Simulation summary

Crystal	Case	Method	Remark	Reverse barrier referenced to the products adsorbed separately [eV]
the reaction MoCl5* → MoCl4* + Cl* on Mo(110) precovered with 23.2 B per nm²	1.12 nm² cell	optB88-vdW//rev-vdW-DF2	the same calculation in rev-vdW-DF2 missed its lab check on clean surfaces' barriers; an adsorbed state may be short-lived; the saddle is mainly another motion than the bond's breaking; further bonds break past the saddle	3.30